Simulation summary

orthorhombic YRhIr₂B₂ (No. 65); r2SCAN meta-GGA; bulk modulus K 249 GPa
Sr3Rh4Pd2Zn6 (I4/mmm); r2SCAN+rVV10; bulk modulus K 88 GPa
triclinic NdTcB₂O₈ (No. 1); r2SCAN+rVV10; bulk modulus K 39 GPa
hexagonal GdMgAu₂ (No. 194); DFT (PBE); bulk modulus K 80 GPa
orthorhombic VS (No. 62); DFT (PBE); bulk modulus K 148 GPa
GdF3 (Pnma); r2SCAN meta-GGA; bulk modulus K 126 GPa
orthorhombic Ba(OH)₂·H₂O (No. 26); r2SCAN+rVV10; bulk modulus K 45 GPa
LiPt (P-6m2); DFT (PBE); bulk modulus K 115 GPa
B4CO4 (Cmc21); r2SCAN meta-GGA; bulk modulus K 261 GPa
tetragonal Rh₂Pd₂AuIn₆ (No. 123); DFT (PBE); bulk modulus K 100 GPa
Cu3Au-type La₃In; r2SCAN meta-GGA; bulk modulus K 36 GPa
cubic Y₂RuRh (No. 225); r2SCAN meta-GGA; bulk modulus K 119 GPa
tetragonal Ti₅Nb₄Ga (No. 123); DFT (PBE); bulk modulus K 131 GPa
hexagonal V₄InAlC₂ (No. 187); r2SCAN meta-GGA; bulk modulus K 174 GPa
ScFe2Si2 (Pbcm); r2SCAN meta-GGA; bulk modulus K 147 GPa
tetragonal YGa₂ (No. 141); r2SCAN meta-GGA; bulk modulus K 84 GPa
orthorhombic PtZnPb (No. 62); r2SCAN meta-GGA; bulk modulus K 98 GPa
Si7Sb (I-42m); DFT (PBE); bulk modulus K 76 GPa
tetragonal HfIrPt₂ (No. 123); r2SCAN meta-GGA; bulk modulus K 268 GPa
trigonal Cs₂Rb₃K₄As₃ (No. 164); r2SCAN+rVV10; bulk modulus K 17 GPa
orthorhombic HfZrBe₂B₂ (No. 47); r2SCAN meta-GGA; bulk modulus K 174 GPa
orthorhombic TiVSi (No. 62); r2SCAN meta-GGA; bulk modulus K 172 GPa
orthorhombic EuTiN₂ (No. 59); r2SCAN meta-GGA; bulk modulus K 126 GPa
YCu2BeSi (I4mm); DFT (PBE); bulk modulus K 108 GPa